First-principles data

With HSE06, we obtain for Ti incorporated on the Al sublattice paired with Li incorporated on the Al sublattice in aluminum nitride (AlN) (charge +1, spin 1, about C1 symmetry, nucleus: Al with 4 N at 1.87 to 1.90 Å, 3.18 Å from the atom with the most spin) (remark: the ground state is unsure; the isotropic part lacks core polarization) a ²⁷Al Fermi contact coupling A_iso of -13.5 MHz and a ²⁷Al anisotropic hyperfine constant b (A∥ = a + 2b) of 0.54 MHz.
Calculations on interstitial Ru in alpha-Al2O3 [R-3c] (charge 0, spin 1, about S6 symmetry, nucleus: Al with 6 O at 1.84 to 2.13 Å and 1 Ru at 2.20 Å, 2.2 Å from the atom with the most spin, mean of 2 alike) with r²SCAN on HSE06 geometries (remark: the ground state is unsure; the isotropic part lacks core polarization) yield a ²⁷Al Fermi contact coupling A_iso of -25.0 MHz and a ²⁷Al anisotropic hyperfine constant b (A∥ = a + 2b) of 0.73 MHz.